Calculated properties

compound, symmetry, method, result
FeHC5O4, C2/m, r2SCAN, intraband plasma frequency 0.31 eV; RMS Fermi velocity 1.12 ×10⁵ m/s; ρ0λ product 660 ×10⁻¹⁶ Ω m²; lowest plasma frequency ωp 0.17 eV; max. plasma freq. 0.40 eV; product of resistivity and electron mean free path along the most favourable axis 432 ×10⁻¹⁶ Ω m²
RbTl2GeS3, "C2/m, monoclinic", r2SCAN+rVV10, theoretical smallest same-k valence-to-conduction gap with SOC 1.77 eV
Zr6NiAu2, "P-62m, hexagonal", r2SCAN, average atomic basin volume of zirconium from Bader analysis 17.7 Å3; average atomic basin volume of nickel from Bader analysis 20.3 Å3; average atomic basin volume of gold from Bader analysis 28.0 Å3
Ta3Al2N, "P4132, cubic", r2SCAN, electron occupation of the 5d subshell per tantalum atom 3.9; EF-referenced center of mass of the occupied Ta 5d partial DOS -3.05 eV; electron occupation of the 3p subshell per aluminum atom 2.3; EF-referenced center of mass of the occupied Al 3p partial DOS -3.97 eV; electron occupation of the 2p subshell per nitrogen atom 4.1; EF-referenced center of mass of the occupied N 2p partial DOS -6.25 eV
LaFe2B2, "I4/mmm, tetragonal", r2SCAN, largest local spin moment inside an integration sphere 1.45 μB
Zr2Cu4GaAl, "P-3m1, trigonal", r2SCAN, theoretical band gap 0.00 eV
Mg6PdO8, "Fm-3m, cubic", HSE06, theoretical band gap 3.96 eV
C8H4O4Zn, "P21/c, monoclinic", r2SCAN+rVV10, cell volume per atom 10.3 Å³/atom
Zr4CuAl, "I422, tetragonal", r2SCAN, electron occupation of the 4d subshell per zirconium atom 3.1; EF-referenced center of mass of the occupied Zr 4d partial DOS -1.28 eV; electron occupation of the 3d subshell per copper atom 9.6; EF-referenced center of mass of the occupied Cu 3d partial DOS -3.46 eV; electron occupation of the 3p subshell per aluminum atom 2.6; EF-referenced center of mass of the occupied Al 3p partial DOS -2.26 eV
TiNi2Pt8, C2/m, r2SCAN, average Bader charge of Ti 1.70 e; average Bader charge of Ni 0.46 e; average Bader charge of Pt -0.33 e
BaNi4As2, "Cmmm, orthorhombic", r2SCAN, bare intraband plasma frequency ħω_p 2.96 eV; smallest principal Drude plasma energy ħω_p 2.18 eV; lowest-energy plasmon 11.69 eV; plasmonic quality factor −ε1/ε2 at 633 nm 0.22; solar absorptance αs (opaque) 44 %; T_lum (film thickness 10 nm) 31 %
Ni2RhPd, "Pmmm, orthorhombic", r2SCAN, on-site magnetic moment m_Ni 0.99 μB; on-site magnetic moment m_Rh 0.97 μB; on-site magnetic moment m_Pd 0.31 μB
VPd9Zn2, "P4/mmm, tetragonal", r2SCAN, stiffness coefficient c11 214 GPa; stiffness coefficient c12 162 GPa; stiffness coefficient c13 154 GPa; stiffness coefficient c33 209 GPa; stiffness coefficient c44 81.7 GPa; stiffness coefficient c66 87.3 GPa
ScNiPdGa, "F-43m, cubic", r2SCAN, real part of the dielectric constant at a wavelength of 633 nm -3.3; Im(ε) at 633 nm 11
Ca7Ni4Si13, "P4/m, tetragonal", r2SCAN, imaginary dielectric function ε2 (interband only) at 3 eV 14; imaginary dielectric function ε2 (interband only) at 5 eV 8.5
Ba4TeSeS2, "P2/m, monoclinic", r2SCAN+rVV10, electron occupation of the 5p subshell per barium atom 6.0; mean energy of the filled barium 5p states measured from the valence band edge -12.16 eV; electron occupation of the 5s subshell per tellurium atom 1.8; mean energy of the filled tellurium 5s states measured from the valence band edge -9.06 eV; electron occupation of the 5p subshell per tellurium atom 5.4; mean energy of the filled tellurium 5p states measured from the valence band edge -0.77 eV
CrCoPt2, "P4/mmm, tetragonal", r2SCAN, average Bader charge of Cr 1.07 e; average Bader charge of Co 0.47 e; average Bader charge of Pt -0.77 e
Ca4PS2, "Cmcm, orthorhombic", r2SCAN+rVV10, number of electrons outside the atoms per formula unit 0.31
Sc2MgRh2, "P4/mbm, tetragonal", r2SCAN, hyperbolic spectral bandwidth Δ(ħω) 0.00 eV; mean imaginary dielectric constant ε₂ due to interband transitions at wavelengths of 800 to 2500 nm 45
Ta2Ni3Ir3, Pmmm, r2SCAN, stiffness coefficient c44 180 GPa; stiffness coefficient c55 177 GPa; stiffness coefficient c66 175 GPa
Ca2FeO4, "Cmce, orthorhombic", HSE06, maximum absolute site-projected moment within Fe spheres 3.47 μB
NaEuS2, "R-3m, rhombohedral", r2SCAN, real part of the dielectric constant at a wavelength of 633 nm 3.3; Im(ε) at 633 nm 2.5
Ce5ZrN6, "C2/m, monoclinic", r2SCAN, cell volume per atom 15.5 Å³/atom
Tl2TeI6, P21/c, r2SCAN+rVV10, shear modulus 5.7 GPa; E 15.2 GPa; Poisson ratio 0.35; ρ 5.98 g/cm^3; incompressibility K 16.3 GPa; universal anisotropy factor AU 1.5
TiTaPdCu, P4mm, r2SCAN, bare intraband plasma frequency ħω_p 4.24 eV; smallest principal Drude plasma energy ħω_p 3.29 eV; lowest-energy plasmon 15.11 eV; solar absorptance αs (opaque) 43 %; T_lum (film thickness 10 nm) 17 %; hyperbolic spectral bandwidth Δ(ħω) 0.00 eV
NaLiPb2Cl6, "R3, rhombohedral", r2SCAN+rVV10, average atomic basin volume of sodium from Bader analysis 8.6 Å3; average atomic basin volume of lithium from Bader analysis 3.7 Å3; average atomic basin volume of lead from Bader analysis 25.6 Å3; average atomic basin volume of chlorine from Bader analysis 32.2 Å3
Y2ScAlN, "P4/mmm, tetragonal", r2SCAN, small-sphere absorption in water over the 400–700 nm range 15 μm²/μm³; small-sphere absorption in water over the 700–1350 nm range 2.8 μm²/μm³
Tl5TaSe6, "C2/m, monoclinic", r2SCAN+rVV10, average atomic basin volume of thallium from Bader analysis 27.8 Å3; average atomic basin volume of tantalum from Bader analysis 13.9 Å3; average atomic basin volume of selenium from Bader analysis 29.5 Å3
La3Y, "Cmmm, orthorhombic", r2SCAN, resistivity–mean free path product along the worst axis 15.0 ×10⁻¹⁶ Ω m²
AgAu2Sn2, "Immm, orthorhombic", r2SCAN, imaginary dielectric function ε2 (interband only) at 3 eV 6.4; imaginary dielectric function ε2 (interband only) at 5 eV 3.4
CsPb2PuO6, "R3, rhombohedral", HSE06, theoretical band gap 2.43 eV
AuSn2Se4, "Cc, monoclinic", r2SCAN+rVV10, cell volume per atom 25.6 Å³/atom